Simulation summary

| Formula | Space group | System | Theory | Near-Fermi-level density of states (DOS, window half-width ≈ 0.4 eV) [states/eV per atom] |
|---|---|---|---|---|
| TiCu₂ (010) surface | No. 63 | 11.3 Å slab | PBEsol | 0.676 |
| MgHfRhGa | No. 216 | neutral hydrogen interstitial, supercell of 32 atoms | HSEsol | 0.343 |
| Ti₂NbVSi₄ | No. 47 | lead-on-titanium substitution (next to 4 Nb and 8 Si), 25% Pb substitution | r²SCAN | 0.526 |
| Ta₂CrB₂ | No. 127 | - | HSE06 | 0.190 |